HSE06+D3(BJ) gives monoclinic Hg2 S1 Se3 Te2 [#8] (+1.5% biaxial (001) strain at constant perpendicular cell length) (remark: without LO-TO splitting) an ω_max(Γ) of 317 1/cm.

MACE-MPA-0 (machine-learned potential) predicts that hexagonal Lu1 N2 Ta1 [#194] (remark: without LO-TO splitting) has an ω_max(Γ) of 675 1/cm.